Simulation summary

rev-vdW-DF2 run on an adlayer of Cp on Si/Ti-terminated C54-TiSi2(131) (axes a < b < c), 1.11 nm² cell (remark: not checked against measurements; a forced packing, past saturation) finished: mean formation energy per adsorbate (4.5 per nm², against CH4(g) and H2(g)) = 5.36 eV, mean formation energy per adsorbate (5.4 per nm², against CH4(g) and H2(g)) = 5.77 eV
r2SCAN+rVV10//rev-vdW-DF2 run on elementary step CH2CHCH2* + O* → CH2CHCH* + OH* on Co(0001) (remark: the same calculation in rev-vdW-DF2 missed its lab check) finished: activation barrier from the separately adsorbed reactants = 1.03 eV
CCSD(T)//ωB97X-D3(BJ) run on dissociative electron ionisation of an isolated RhOBr molecule giving neutral RhO, Br⁺ and 2 outgoing electrons (remark: not checked against measurements; some of this molecule's thresholds have a large triples correction) finished: thermochemical threshold energy at 0 K = 14.50 eV
r²SCAN run on amorphous InGaZnO4 (cooled at 270 K/ps), In atom (bonded to 4 O and 1 H; to 4 O without the defect; 1.97 Å from the defect) at interstitial H (charge -1; as H on metal; nearest metals Ga at 1.7 Å, In at 2.0 Å, In at 2.7 Å, Ga at 3.1 Å and Ga at 3.1 Å) (remark: not checked against measurements; a learned potential made the glass; usually not the lowest form at this charge; without the cell's charged background, about 0.2 eV higher per unit of positive charge; with the core hole its sign may differ) finished: initial-state In 1s binding-energy shift (relative to its element's mean in the defect-free film) = -0.17 eV, initial-state In 1s binding-energy shift (relative to the same atom without the defect) = -0.23 eV
r2SCAN-D4//ωB97X-D3(BJ) run on the gas-phase dissociation B(NCO)3 → B(NCO)2 + NCO (remark: not checked against measurements) finished: bond dissociation energy at 0 K = 5.38 eV
ωB97M-V//ωB97X-D3(BJ) run on gas-phase dissociation ZrCl3(OSiMe3)⁺ → ZrCl2(OSiMe3)⁺ (rearranged) + Cl (remark: not checked against measurements) finished: dissociation energy at 0 K = 2.08 eV
RPBE//r2SCAN+rVV10 run on Al(111) surface carrying 3.6 adsorbed nitrogen atoms per nm², with no termination before adsorption, reaction 1/2 N2(g) → N(surface), in-plane supercell area: 0.83 nm2 (remark: r2SCAN+rVV10 missed its lab check; a rebuilt layer, which a real surface needn't reach) finished: mean reaction energy (from zero up to this coverage) = -1.04 eV, mean reaction energy (from 1.2 per nm² up to this coverage) = -1.27 eV
r2SCAN+rVV10 run on Sr2HfO4 in the Ruddlesden-Popper structure, biaxially strained (001) film, ε = 0%, space group P42/ncm (remark: not checked against measurements) finished: computed band gap = 4.4 eV
transition-state theory on HSE06-D3(BJ)//r2SCAN+rVV10 run on hydroxylated monoclinic ZrO2(-111) with 4.5 bridging OH nm⁻², acetic acid adsorbed, 1.33 nm² periodic slab model (remark: not checked against measurements; includes a rearrangement of the surface) finished: Arrhenius activation energy of molecular desorption (250 °C) = 1.53 eV, log10 of the rate constant of molecular desorption in s⁻¹ (150 °C) = -1.2, log10 of the rate constant of molecular desorption in s⁻¹ (250 °C) = 2.3, log10 of the rate constant of molecular desorption in s⁻¹ (350 °C) = 4.7, log10 of the rate constant of molecular desorption in s⁻¹ (450 °C) = 6.3
optB88-vdW on rev-vdW-DF2 geometries run on clean Cu(100), ordered monolayer of the carboxylic acid C7H6O2 (R-COOH → RCOO* + ½ H2, R = phenyl) (remark: this kind of calculation missed its lab check) finished: packing density with the lowest energy per molecule (out of 3.94, 4.51 and 5.26) = 5.26 molecules/nm²
RPBE-D3//r2SCAN+rVV10 run on TiCp2Me2 adsorbed on α-cristobalite SiO2(101) with 4.9 single silanols per nm², coverage 0.61 per nm², intact (remark: the same calculation in r2SCAN+rVV10 missed its lab check) finished: adsorption energy (negative if bound) = -0.72 eV
PBE0-D3(BJ) on r2SCAN+rVV10 geometries run on glassy Al2O3, one Kr atom (remark: not checked against measurements; a learned potential made the glass) finished: solution energy at the lowest site (from the free gas, negative if bound, median over 5 cells) = 1.60 eV
r2SCAN+rVV10//rev-vdW-DF2 run on breakdown of CH3N(C)CH2 already adsorbed on molybdenum (110) into CH3NC* and CH2* (remark: not checked against measurements) finished: reaction energy (each species adsorbed separately) = -1.07 eV
optB88-vdW//rev-vdW-DF2 run on elementary step *CHNH → *HCN + *H on the Ni/Si-terminated (010) facet of NiSi in the cell setting with b < a < c (remark: the same calculation in rev-vdW-DF2 missed its lab check) finished: activation barrier from the adsorbed reactant = 1.24 eV
GGA-PBEsol run on the Σ3 (77-5)/(-1 -1 11)[1-10] asymmetric tilt grain boundary in fcc Ir (remark: the same calculation in r2SCAN missed its lab check) finished: grain boundary energy = 1.597 J/m²
r²SCAN run on cubic C (Fd-3m, no. 227), strained along the (110) plane normal, no lateral cell relaxation finished: stiffness of the softest long-wavelength acoustic wave (at 12% tensile strain) = 292.8 GPa, stiffness of the softest long-wavelength acoustic wave (at 18% tensile strain) = 69.4 GPa